Simulation summary

Formula & Space group & System & Method & Remark & Defect formation energy of the 0 charge state for E$_{F}$ at the valence band edge [eV] & Defect formation energy of the -1 charge state for E$_{F}$ at the valence band edge [eV] \\
\hline
Ba2Si5N8 & Pmn21 & K on Ba's site, site 2a at 0 0.14 0.37, in the growth that favours it most & r2SCAN with HSE06 band edges & further charges may be stable & 1.21 & 2.09 \\